Task: estimate the r2SCAN+rVV10 result for a Li₃GdBr₆(111) slab (C2).
Answer: surface energy 0.28 J/m²

Q: What does r2SCAN meta-GGA give for Ir₃Si₂ (Pnma)?
A: The calculated density is 14.29 g/cm3, the formation energy ΔEcp relative to the most competing phases is 273 meV per atom, the cohesive energy Ec is 6.55 eV per atom and the electronic density of states at the Fermi level N(EF) is 0.52 per eV per atom.
In experiments on Ir3Si2 (hexagonal, P63/mmc), the density is 15.22 g/cm³.

Q: What does r2SCAN+rVV10 give for MgCd₄Te₅ (P3m1)?
A: The mean atomic volume is 34.4 Å³ per atom.

Q: What does r2SCAN meta-GGA give for MnFe₃Ga₂ (Cmmm)?
A: The magnetic moment per atom is 1.79 Bohr magnetons per atom.

Q: What does r2SCAN meta-GGA give for Bi₄WSi₅O₁₈ (Pm)?
A: The calculated energy gap is 1.45 eV.

Q: What does r2SCAN meta-GGA give for Ca2Rh2Zn (Immm)?
A: The calculated density is 5.82 g/cm3, the formation energy ΔEcp relative to the most competing phases is -13 meV per atom, the cohesive energy Ec is 3.79 eV per atom and the electronic density of states at the Fermi level N(EF) is 0.43 per eV per atom.

Task: estimate the r2SCAN, with faces that a learned potential relaxed and DFT didn't result for EuIr4In2Ge4 (I-42m).
Answer: energy of formation of a 5 nm nanocrystal based on surface slabs optimised with an ML potential instead of DFT -0.315 eV per atom

Q: What does r2SCAN meta-GGA give for an In₅Te₃(110) slab (Cmcm)?
A: The ΔE_ads of undissociated H₂O at the r²SCAN level is -0.27 eV.

Task: estimate the r2SCAN for the defects, against the other code's G0W0 band edges result for SrNb₂O₄ (Pbcm).
Answer: p-type pinning energy E_pin(p) − E_VBM(G₀W₀) -1.59 eV and n-type dopability limit EC − EF (EC from one-shot GW) 0.06 eV

Task: estimate the r2SCANh result for Zn₁₅SnSi₁₆As₁₆P₁₆ (C2).
Answer: calculated band gap in the presence of spin-orbit coupling 0.63 eV, calculated density 4.14 g/cm3 and formation energy ΔEcp relative to the most competing phases 39 meV per atom

Task: estimate the a learned potential, on slabs that it relaxed and DFT didn't result for Cd3BeS4 (Pmn21).
Answer: ⟨γ⟩_Wulff (MLIP-relaxed slabs, not DFT-relaxed) 0.66 J/m², area fraction of the dominant facet family in the Wulff shape (MLIP-relaxed slabs, no DFT relaxation) 23 %, Wulff shape flatness (MLIP-relaxed slabs, no DFT relaxation) 1, elongation of the Wulff polyhedron based on surface slabs relaxed by a machine-learned force field instead of DFT 1.54 and Wulff shape sphericity (MLIP-relaxed slabs, no DFT relaxation) 0.916

Task: estimate the r2SCAN meta-GGA result for YNi6Ge4 (R-3m) (remark: the magnetic order is undecided).
Answer: magnetic moment per atom 0.11 Bohr magnetons per atom

Task: estimate the HSEsol result for InAsS₄ (I-4).
Answer: magnetic moment per atom 0.00 Bohr magnetons per atom

Q: What does HSE06 hybrid DFT give for GaAl₇O₁₂ (R-3)?
A: The calculated energy gap is 7.41 eV.

Task: estimate the r2SCAN+rVV10 result for Cd₂GeSiP₄ (I-4).
Answer: bulk elastic modulus 81 GPa

Q: What does r2SCAN+rVV10 give for Tl2Pb2Te3 (C2/c)?
A: The mean atomic volume is 36.4 Å³ per atom.

Q: What does r2SCAN+U give for Y₂₄Cu₇TiO₄₈ (P1) (remark: the magnetic order is undecided)?
A: The highest magnetic moment on any atom is 0.65 μB, the net magnetization is 0.01 T and the energy of the lowest non-ferromagnetic order relative to the ferromagnetic state is 0.0 meV per magnetic atom.

Task: estimate the r2SCAN meta-GGA result for SrYNi₂P₂ (P6₃/mmc).
Answer: mean atomic volume 18.3 Å³ per atom

Q: What does r2SCAN meta-GGA give for NiSn(BO₃)₂ (R-3)?
A: The mean atomic volume is 9.4 Å³ per atom.

Task: estimate the r2SCAN+U result for perovskite YVO₃ (Pnma) (remark: without LO-TO splitting).
Answer: highest phonon wavenumber at q = 0 (without LO–TO splitting) 663 cm⁻¹

Q: What does the study of a defect (r2SCAN, against HSE06's band edges) give for interstitial N in MgSiAsP (I212121)?
A: The defect formation enthalpy at mid-gap EF under the growth conditions most favourable to the defect is 2.85 eV and the midgap interstitial formation energy E_form relative to the elemental phase is 0.82 eV.

Q: What does r2SCAN+U give for Y7Cu16RhO32 (C2)?
A: The calculated density is 6.22 g/cm3 and the formation energy ΔEcp relative to the most competing phases is 37 meV per atom.

Task: estimate the G₀W₀@r2SCAN (with r2SCAN's spin-orbit coupling added) result for La₄O₄S₃ (Amm2).
Answer: smallest direct bandgap in single-shot GW (G₀W₀) with spin–orbit effects 3.94 eV and calculated offset of the smallest direct gap above the band gap in G0W0 with SOC 0.00 eV

Task: estimate the r2SCAN, against HSE06's band edges result for a Sb atom occupying a Se lattice site (Sb_Se) in Zn₈Se₇S (F-43m).
Answer: acceptor level above the VBM 1.19 eV and deepest defect level measured from the nearest band edge 1.19 eV

Q: What does r2SCAN meta-GGA give for Ag24NiP23S24 (Cm)?
A: The magnetic moment per atom is 0.00 Bohr magnetons per atom.

Task: estimate the GGA-PBEsol result for a θ-Al₂O₃(100) slab.
Answer: ionisation energy 6.86 eV

Q: What does r2SCAN+rVV10 give for Zr₄BN₃ (Pm-3m)?
A: The magnetic moment per atom is 0.00 Bohr magnetons per atom.

Q: What does r2SCAN+rVV10 give for a Tl₂HgSiTe₄(100) slab (I-42m)?
A: The surface energy is 0.30 J/m².

Task: estimate the RPBE result for a MoRu₃(0001) slab (P6₃/mmc).
Answer: H adsorption energy (RPBE) -0.558 eV, *CO adsorption energy ΔE from RPBE -1.69 eV and ΔE(*H) − ΔE(*CO) (GGA-RPBE) 1.13 eV

Q: What does r2SCAN meta-GGA give for the (100) surface of LaNiSi2 (Cmcm) (no spin)?
A: The surface energy is 1.47 J/m².

Task: estimate the r2SCAN meta-GGA result for an interstitial Ga atom (Gaᵢ) in rock-salt CdS (Fm-3m) (remark: may include the filling of a band, with the framework broken).
Answer: binding energy of a single interstitial Ga atom -1.64 eV

Q: What does HSE06 hybrid DFT give for Ho2Ge2O7 (Fd-3m) (remark: 4f levels left out)?
A: The calculated smallest direct gap is 5.38 eV.